| crystal | space group | case | functional | remark | result |
|---|---|---|---|---|---|
| reaction Ru(C2H5)Cp(CO)2* → Ru(C2H4)Cp(CO)2* + H* on Ru(0001) precovered with 5.0 C2H5 per nm² | - | in-plane cell area 1.59 nm² | harmonic transition-state theory on RPBE//rev-vdW-DF2 | the layer rearranges into a higher form than its reference, and a lower one may exist; the search may have missed a lower arrangement of the layer; may be too fast, as any rise to the separated fragments isn't counted; the reactant is unbound in this method, so this means little | log10 of the forward rate constant in s⁻¹ (200 °C) 0.4; log10 of the forward rate constant in s⁻¹ (300 °C) 2.7; log10 of the forward rate constant in s⁻¹ (400 °C) 4.3 |
| β-Si₃N₄(0001) terminated with 6.0 NH₂ and 6.0 NH groups per nm² | - | reaction N-H* + SiCl4 → N-SiCl3* + HCl (first ligand exchange), A = 1.50 nm² per surface cell | ωB97M-V//r2SCAN+rVV10 | r2SCAN+rVV10 missed its lab check on barriers; a lower path may exist | activation barrier (from the adsorbed state) 0.16 eV; transition-state energy (relative to the separated reactants) -0.28 eV; reverse barrier (from an intermediate) 0.17 eV; overall barrier (largest rise from any state to a later one, desorption included) 0.22 eV |
| C-doped stepped Mo(321) (one dopant atom on the Mo site 2.3 Å below the surface) | - | C displaced from the lattice site after relaxation | BEEF-vdW on rescaled rev-vdW-DF2 geometries | the same calculation in rev-vdW-DF2 missed its lab check on pure metals; a host atom moved far off its site | substitution energy (C taken from gaseous CH4 minus 2 H2, Mo returned to solid Mo) 2.30 eV; segregation energy (from the like site 4.0 Å deep, negative if this site is favored) -1.59 eV |
| cubic In₂O₃ | - | Co substitutional on In, charge +1, spin 1/2, on the In site with 6 O at a mean 2.18 Å, about S6 symmetry, nucleus: O with 1 Co at 1.94 Å and 3 In at 2.22 to 2.27 Å, 1.94 Å from the atom with the most spin, mean of 6 alike | PBEsol on HSE06 geometries | - | isotropic ¹⁷O hyperfine coupling a -2.51 MHz; axial ¹⁷O hyperfine coupling b (A∥ = a + 2b) 4.40 MHz; quadrupole coupling eQVzz/h of ¹⁷O -4.85 MHz; net spin on the atom (in its Voronoi cell) 0.009 electrons |
| gas-phase reaction CoCp2 + NH3 → CoCp(NH2) + CpH | - | - | r2SCAN-D4//PBE0-D3(BJ) | not checked against measurements; the saddle lies below the separated products; a ground state's spin is unsure; the products need a change of spin; the barrier from the reactants' complex may be much higher | activation enthalpy at 298 K (one step, from separated reactants) 114.4 kJ/mol |
| [Zn(C₇H₆N₂)(OH)(H₂O)₂]⁺ dissolved in water | - | tetrahedral, singlet, ligand bound by 1 ring N, protonated at ring N; ligand, in any protonation state: benzimidazole | B3LYP-D4/C-PCM with no outer waters | - | highest harmonic wavenumber 3815 cm-1 |
| the gas-phase reaction SiH3I → SiH2 + HI | - | - | optB88-vdW//PBE0-D3(BJ) | not checked against measurements | reaction enthalpy at 298 K 294.1 kJ/mol |
| rock-salt TaC | Fm-3m | Al on Ta's site | r2SCAN meta-GGA | not checked against measurements | relaxation volume -2.7 Å³; slope of the formation energy with tensile biaxial strain in the (001) plane 92 meV/%; slope of the formation energy with tensile strain under uniaxial stress along [100] 39 meV/% |